| compound | symmetry | theory | electron MFP at room temperature (r²SCAN, incl. SOC correction if any) [nm] | phonon-limited electrical resistivity at room temperature (r2SCAN, including any spin-orbit correction) [μΩ·cm] | 300 K resistivity of 8-nm-wide square nanowires from r2SCAN, corrected for spin-orbit interaction where applicable [μΩ·cm] | τ_Drude (300 K, r2SCAN, SOC-corrected where applicable) [fs] | r2SCAN electrical resistivity anisotropy ratio (max/min, including any SOC correction) | phonon-limited resistivity at room temperature along the most conductive direction (r2SCAN, with any spin-orbit correction) [μΩ·cm] |
|---|---|---|---|---|---|---|---|---|
| Pd3AuSb6Te2 | R-3 | the Boltzmann equation for a metal (on r2SCAN's electron-phonon coupling, with PBEsol's spin-orbit correction) | 6.0 | 44.58 | 69.7 | 8.4 | 1.03 | 43.61 |